Simulation summary

MoAlB4 [P6/mmm], -0.8% uniaxial strain along [1-100]; PBEsol; lowest optical phonon at the zone centre (negative if imaginary): 140.5 cm⁻¹
TiWMo2Si8 [P4/mmm]; HSE06; lowest optical phonon at the zone centre (negative if imaginary): 112.7 cm⁻¹
tetragonal AgLiHgSiS₄ [I4̄, No. 82]; PBEsol+D3(BJ); lowest optical phonon at the zone centre (negative if imaginary): 25.56 cm⁻¹
GaAl3As2Sb2 [P-4m2]; PET-MAD-S 1.6 (machine-learned potential); lowest optical phonon at the zone centre (negative if imaginary): 60.04 cm⁻¹
hexagonal AsSeCl [P6₃mc, No. 186]; PET-MAD-S 1.6+D3(BJ) (machine-learned potential); lowest optical phonon at the zone centre (negative if imaginary): 28.10 cm⁻¹
Cu2InScSe3S [P1], on the lattice of Cu2InAlSe3S; SevenNet-0 (machine-learned potential); lowest optical phonon at the zone centre (negative if imaginary): 33.03 cm⁻¹
Mg2Zn3Se5 [R3m]; PBEsol; lowest optical phonon at the zone centre (negative if imaginary): 33.29 cm⁻¹; mean electronic relative permittivity: 6.228; long-wavelength refractive index (mean over directions): 2.496; birefringence (extraordinary less ordinary index): -0.053
monoclinic ordered Sn₀.₅Ge₀.₅P₀.₂₅As₀.₇₅ [C2, No. 5]; PBEsol; lowest optical phonon at the zone centre (negative if imaginary): 17.49 cm⁻¹